- SmCo9Si4 (I4/mcm): r2SCAN free-carrier plasma frequency 2.33 eV, rms band velocity at the Fermi level 2.80 ×10⁵ m/s, ρλ 29.0 ×10⁻¹⁶ Ω m², minimum unscreened plasma frequency 2.25 eV, maximum Drude plasma frequency 2.48 eV, ρ × λ (best axis) 25.9 ×10⁻¹⁶ Ω m²
- CuTcBr6 (C2/m): r²SCAN+rVV10 b-axis electron effective mass 2.0 m_0, electron mass 2° off the [101] direction 5.0 m_0
- Br5CsK2Mg (Immm): r²SCAN+rVV10 distance between the nearest magnesium and bromine atoms 2.59 Å, distance between the nearest potassium and bromine atoms 3.18 Å, distance between the nearest cesium and bromine atoms 3.82 Å
- Nb2Rh2Ti3 (I4/mmm): r2SCAN free-carrier plasma frequency 4.02 eV, rms band velocity at the Fermi level 3.73 ×10⁵ m/s, ρλ 11.9 ×10⁻¹⁶ Ω m², minimum unscreened plasma frequency 2.18 eV, maximum Drude plasma frequency 4.68 eV, ρ × λ (best axis) 8.90 ×10⁻¹⁶ Ω m²
- Sc2Mg7 (P-31m): r2SCAN elastic tensor component C11 85.7 GPa, elastic tensor component C12 24.9 GPa, elastic tensor component C13 14.3 GPa, elastic tensor component C33 102 GPa, elastic tensor component C44 27.1 GPa, elastic tensor component C15 18.7 GPa
- YHfNi2As2 (P63/mmc): r2SCAN imaginary part of the dielectric constant due to interband transitions at 0.5 eV 14, imaginary part of the dielectric constant due to interband transitions at 0.75 eV 15, imaginary part of the dielectric constant due to interband transitions at 1 eV 15, imaginary part of the dielectric constant due to interband transitions at 1.25 eV 17, imaginary part of the dielectric constant due to interband transitions at 1.5 eV 15, imaginary part of the dielectric constant due to interband transitions at 2 eV 13
- Sr2Ga3Si (P-6m2): r2SCAN mean imaginary dielectric constant ε₂ due to interband transitions at wavelengths of 800 to 2500 nm 15
- Cu3Zn (Imm2): r2SCAN d_NN(Cu–Cu) 2.55 Å, distance between the nearest copper and zinc atoms 2.55 Å
- MgPd5Al (P4/mmm): r2SCAN Pd 4d orbital occupancy per atom 9.5, occupied Pd 4d band centre relative to E_F -2.53 eV, Al 3p orbital occupancy per atom 1.9, occupied Al 3p band centre relative to E_F -3.33 eV
- AlCdPoSb (R3m): r²SCAN+rVV10 Cd 4d orbital occupancy per atom 10, centre of gravity of the occupied Cd 4d states with respect to the top of the valence band -8.69 eV, Al 3p orbital occupancy per atom 1.8, Sb 5s orbital occupancy per atom 1.5, centre of gravity of the occupied Sb 5s states with respect to the top of the valence band -9.44 eV, Sb 5p orbital occupancy per atom 3.8
- Ba8P3NCl4 (R-3m): r²SCAN + spin-orbit coupling r²SCAN bandgap including SOC 1.19 eV
- Rb3Ce2BiTe6 (C2/m): r²SCAN+rVV10 formation energy per atom -1.35 eV/atom